DFT results

RPBE//r²SCAN+rVV10 predicts that the reaction Sr(NH2)* + F* → Sr vacancy + SrF(NH2)(g) at a top Sr atom (originally bonded to 7 F) on SrF2(111) (1.29 nm² cell) (remark: not checked against measurements) has an energy cost of releasing the etch product from the surface into the gas phase of 4.65 eV.
RPBE//r²SCAN+rVV10 gives the reaction Al(CH3CN)2* + 3 F* → Al vacancy + AlF3(CH3CN)2(g) at a top Al atom (originally bonded to 3 F and 3 O) on fluorinated α-Al₂O₃ (0001) surface with an F coverage of 10.2 nm⁻² (rebuilt surface structure, A_cell = 1.37 nm²) (remark: not checked against measurements; a state may be metastable; the surface has many rebuilt forms, and lower ones may exist) an energy cost of releasing the etch product from the surface into the gas phase of 2.99 eV.
RPBE//r²SCAN+rVV10 gives the reaction Sn(PMe3)* + 4 F* → Sn vacancy + SnF4(PMe3)(g) at a top Sn atom (originally bonded to 5 O and 1 F) on fluorinated rutile SnO₂(110) slab with 9.3 surface F per nm² (1.29 nm² surface cell) (remark: not checked against measurements; a state may be metastable; sensitive to the slab's thickness) an energy cost of releasing the etch product from the surface into the gas phase of 0.61 eV.
RPBE//r²SCAN+rVV10 predicts that the reaction Mg(CH3)* + F* → Mg vacancy + MgF(CH3)(g) at a top Mg atom (originally bonded to 3 O and 3 F) on fluorinated MgO(111), with 13.1 F per nm² (1.22 nm² surface cell) (remark: not checked against measurements) has an energy cost of releasing the etch product from the surface into the gas phase of 3.82 eV.
rev-vdW-DF2//r²SCAN+rVV10 predicts that the reaction Zn(en)* + 2 F* → Zn vacancy + ZnF2(en)(g) (en = ethylenediamine) at a top Zn atom (originally bonded to 5 F) on (110) surface of ZnF₂ (1.65 nm² surface cell) (remark: not checked against measurements) has an energy cost of releasing the etch product from the surface into the gas phase of 4.41 eV.
HSE06-D3(BJ)//r²SCAN+rVV10 gives the reaction ZrH4* → Zr vacancy + ZrH4(g) at a top Zr atom (originally bonded to 6 F) on β-ZrF₄ (1̄11) facet (1.80 nm² surface cell) (remark: not checked against measurements) an energy cost of releasing the etch product from the surface into the gas phase of 4.46 eV.
HSE06-D3(BJ)//r²SCAN+rVV10 gives the reaction PdBr2* → Pd vacancy + PdBr2(g) at a top Pd atom (originally bonded to 4 Cl) on (110)-oriented α-PdCl₂ (1.55 nm² surface cell) (remark: not checked against measurements; another spin state is close in energy) an energy cost of releasing the etch product from the surface into the gas phase of 5.74 eV.
r²SCAN+rVV10 predicts that the reaction Mg(CNCH3)* + 2 Cl* → Mg vacancy + MgCl2(CNCH3)(g) at a top Mg atom (originally bonded to 5 Cl) on (101̄4) surface of MgCl₂ (1.56 nm² surface cell) (remark: not checked against measurements) has an energy cost of releasing the etch product from the surface into the gas phase of 3.16 eV.